First-principles data

TaCo₄Zn (F-43m)
functional: r²SCAN
magnetization M: 0.87 μB/atom